First-principles data

With rev-vdW-DF2, we obtain for the reaction Ni(tmeda)Cl2* → Ni(CH3N(CH2)CH2CH2N(CH3)CH3)Cl2* + H* on Ni/Si-terminated NiSi(111) precovered with 7.8 Ni per nm² (1.54 nm² cell, tmeda: tetramethylethylenediamine) (remark: this method missed its lab check on clean surfaces' barriers; the clean surface's value is doubtful; it binds differently on the clean surface) an energy of the transition state less that on the clean surface, both relative to the gas of -1.12 eV.
With r2SCAN, we obtain for a Ga atom (bonded to 4 O; 3.45 Å from the defect) at interstitial H (charge +1; as a hydroxyl; nearest metals Ga at 2.4 Å, Ga at 2.4 Å, Ga at 2.5 Å, Ga at 2.5 Å and Ga at 2.6 Å) in amorphous Ga2O3 (remark: such values missed their lab check; a learned potential made the glass; the sign means little, as η is near 1) a quadrupole coupling C_Q of ⁷¹Ga of 18.7 MHz and a field-gradient asymmetry η of 0.91.
With HSE06, we obtain for an O atom (bonded to 2 Zn at 1.88 Å and 1 In at 2.09 Å; 2.9 Å from the defect's centre; 1.2 Å into the amorphous InGaZnO4 from the interface) at an O vacancy with added H (charge +1; 0.1 Å into the amorphous SiO2 from the interface) in a stack of bilayer model 2 of a-SiO₂ on top of a-InGaZnO₄ (remark: one small model of the interface; includes a wider rearrangement of the stack) an intrinsic-atomic-orbital (IAO) charge of O (ground state) of -1.18 e.
With r2SCAN+rVV10, we obtain for the reaction Ge-S + H2S → Ge-SH + H-S of one molecule with one Ge-S bond in amorphous GeS₂ network (site selected for a low-lying product state, Ge–S distance 2.42 Å, first shell of 2 S for the attacked Ge and 2 Ge for the leaving S, Ge–S–Ge = 89°) (remark: a learned potential made the glass) a zero-point correction to the energy of the molecule beside the bond before it reacts (relative to the free gas and the empty glass) of 0.12 eV.
With r2SCAN with HSE06 band edges, we obtain for Rh(Al) in ordered AlSb₀.₁₂₅As₀.₈₇₅ (space group F4̄3m) (ordered alloy, 16e site, 3 As + 1 Sb neighbours at a mean 2.49 Å) a zero phonon line (electron capture at charge +1) of 1.01 eV, a relaxation energy (electron capture at charge +1) of 0.20 eV, a mean phonon energy (electron capture at charge +1) of 27 meV, a lower bound on the Huang Rhys factor (electron capture at charge +1) of 7.6, a classical barrier to nonradiative capture (electron capture at charge +1) of 0.79 eV and an emission width at 300 K (electron capture at charge +1) of 0.25 eV.
With one-shot HSE06 on r2SCAN+rVV10 orbitals and geometries, we obtain for an unsupported 6-cation-layer (100) slab cleaved from ferroelectric o-ZrO₂ (Pca21) (26 Å² surface cell with 1 O chemisorbed on each side in a peroxide configuration, polar along [001]) (remark: not checked against measurements; the bare film is only metastable; it may have no barrier to the lower form; only metastable) an energy change from the bare film (per O added as a peroxide, taking up O2, negative if favorable) of 0.234 eV and a change in ionisation energy from the bare film (from the bulk band edge, mean of both faces) of -0.10 eV.
Calculations on interstitial H near the interface of Si3N4 on the polar faces of GaN (1.0 Å into the amorphous Si3N4 from interface 1, the Ga face, (0001), of GaN against Si3N4, bonded to 1 N at charge +1, bonded to 1 Si at charge -1) with HSE06 (remark: one site in one model; a metastable level; the defect moves or rebonds away from this site; this method missed its lab check; includes rebonding) yield a vertical level above valence band of GaN (charge 0 to -1) of 3.92 eV, a relaxation energy after the vertical transition (charge 0 to -1) of 2.55 eV and a mass-weighted displacement ΔQ between the charge states (0/-1) of 6.6 amu^½ Å.
Calculations on the reaction Al-N + NH3 → Al-NH2 + H-N of one molecule with one Al-N bond in amorphous Al₃O₃N network (for the bond with the lowest-energy transition state found) with rev-vdW-DF2 on r2SCAN+rVV10 geometries (remark: barely checked against measurements; a learned potential made the glass; probably about 0.2 eV too low, to judge by coupled cluster on molecules; the search is unsure in glasses with a metal; the molecule may have easier ways to react; includes the molecule's move from another atom, where it may react more easily) yield an activation barrier (from the molecule's lowest state beside the bond) of 0.06 eV.
Calculations on the etch step (*N)(*O)2Si(NH2) + HCl(g) → (*O)2SiCl(NH2) + *NH (HCl breaking the Si-N back bond) on NH₂/OH/NH-terminated a-Si₂N₂O (1.7, 3.4 and 3.4 groups/nm², respectively) (fourfold-coordinated Si, initially 1.63/1.64 Å from its O neighbors and 1.71/1.72 Å from its N neighbors, 1.72 Å bond dissociates, 1.18 nm² simulation cell) with r2SCAN+rVV10 (remark: one patch of a glass that a learned potential made; one site of one small amorphous model; the surface is metastable, as it has a lower form) yield a highest occupied level of the slab (before the step, relative to vacuum) of -5.58 eV and a lowest unoccupied level of the slab (before the step, relative to vacuum) of -1.14 eV.
Calculations on ClF₃ at the mono-H-terminated Si(110) surface, one H per topmost Si (not dissociated, surface concentration 0.80E14 cm-2) with r2SCAN+rVV10 (remark: not checked against measurements; at best metastable, as a reacted form is lower in r2SCAN+rVV10) yield an adsorption energy (negative if bound) of -0.36 eV.
Calculations on a cluster of 2 Ti atoms on a single layer of 1T-PtSe₂ (most stable structure found, including reactions with the surface) with r2SCAN+rVV10 (remark: this method missed its lab check; an atom lies within the surface; it reacts with the surface, and a lower structure may well be missing) yield a binding energy per atom against isolated adatoms (positive if bound) of 0.05 eV, an energy per atom relative to the bulk metal of -0.79 eV and a binding energy per atom against free atoms (positive if bound) of 5.66 eV.
Calculations on O impurity at the Σ5 (210)[001] symmetric tilt grain boundary in face-centered cubic Ag (1 solute atom per 0.75 nm²) with RPBE (remark: only its sign in r2SCAN was checked against measurements) yield a Rice-Wang change in the work of separation per solute atom (negative if embrittling) (solute at its most stable site on either fracture surface) of -0.47 eV.
With PBEsol, we obtain for As(In) in zinc-blende indium phosphide (+1 charge state with 1 unpaired e⁻) (remark: from a small supercell, whose images affect the defect strongly) a distance from As to P (the 4 nearest P) of 2.46 Å and a stretching force constant between As and P (the 4 nearest P) of 3.5 eV/Å².
Calculations on an O vacancy with added N near the interface of amorphous Al₂O₃ on β-Ga₂O₃(2̄01) (0.7 Å deep in a-Al₂O₃, measured from interface 2) with r2SCAN (remark: one site in one model; a lower structure may be missing; not checked against measurements) yield a binding energy (positive if bound) relative to a free N atom (charge +2 before and after) of 1.22 eV and a binding energy (positive if bound) relative to a free N atom (Fermi level at mid-gap of β-Ga2O3) of 2.63 eV.
Calculations on an O atom (in CHO2; bonded to C, and to Hf of the surface; one of 2 alike) of reacted HCOOH (split into CHO2 (on Hf) and H (on O)) on non-crystalline HfO₂ carrying 6.7 fluorine atoms per nm² of surface (adsorption density 0.84 nm⁻²) with r2SCAN ΔSCF on r2SCAN+rVV10 geometries (remark: not checked against measurements; one small patch, and a learned potential made the glass; the surface is metastable, as it has a lower form; other products may be lower) yield a core-level O 1s binding-energy shift (relative to O bonded to C in gaseous HCOOH) of -1.40 eV, an initial-state part of the O 1s shift (relative to O bonded to C in gaseous HCOOH) of 0.67 eV and a final-state (screening) part of the O 1s shift (relative to O bonded to C in gaseous HCOOH) of -2.07 eV.
Calculations on a Si vacancy with added 2 H near the interface of pseudomorphic Si0.75Ge0.25 on Si(001) (at a depth of 3.4 Å in the Si₀.₇₅Ge₀.₂₅ from interface 1) with HSE06 (remark: one site in one model) yield a net spin moment (charge state 0) of 0.00 μB.